First-principles data

[HSE06] C6H18MnN4Se3Sn(001) in P-1, triclinic, terminated by H over 2 H, from the bulk band edges: CBM depth below vacuum = 1.9 eV